First-principles data

Ir$_3$Sn$_2$Ti$_2$(11-20) slab [R3m, No. 160], 11.0 Å slab; optB88-vdW; density of states within about 0.2 eV of the Fermi level 0.416 states/eV per atom
tetragonal BCr$_2$, substitutional Cl on the B site, 1 of 8 replaced; SevenNet-0 (machine-learned potential); substitution energy 6.78 eV
AsHf$_8$Ni$_4$P$_3$ [Cm, No. 8]; MACE-MPA-0 (machine-learned potential); volume 16.4 Å³ per atom
Ag$_3$Au$_3$HgMg$_2$ [Cm, No. 8]; WC (remark: doubtful: it includes the strain energy of another functional's geometry); energy of mixing from Mg2Au3Ag4 and Mg2Au3Hg4 in the C2/m structure -29.23 meV/atom
SrCaGaSi [Amm2], W substituting for Ca, 1 in 7; r²SCAN; lattice constant a 4.112 Å; lattice constant b 4.436 Å; lattice constant c 11.65 Å; mean distance from the doped site to its 7 nearest neighbours 2.825 Å; change in volume per atom -2.715 %
Sn2Ge3S2Se3 [Cm], neutral S vacancy (5-fold site), 50-atom cell, from the pure elements; r²SCAN (remark: doubtful: it includes the strain energy of another functional's geometry); defect formation energy 1.79 eV
PtS$_6$Sn$_2$ [C2/m, No. 12], free-standing 2D crystal, layer number N = 1; rev-vdW-DF2; energy of formation -0.45 eV per atom
Zr3PdNiCuAl3 [P-6]; BEEF-vdW; density of states within about 0.4 eV of the Fermi level 0.662 states/eV per atom
KNaLaTaO5 [P4/nmm], Ti substituting for Ta, 1 in 4; PBEsol; net spin moment of the cell 1 μB; largest spin moment on one atom 0.134 μB
AgBaPdSb$_2$ [P4/nmm, No. 129]; r²SCAN; lattice constant a 4.810 Å; lattice constant c 11.13 Å
Nb$_7$P$_8$Ta [Cmm2, No. 35], substitutional O on the P site (site 3 of 5), 12.5% O substitution; PBEsol+DMFT; largest lasting moment of a d shell in the paramagnet 0.090 μB; largest instantaneous moment of a d shell 1.715 μB
tetragonal PbTiO3 [P4mm], Li substituting for Ti, 1 in 6; LDA; computed gap between filled and empty levels 0.000 eV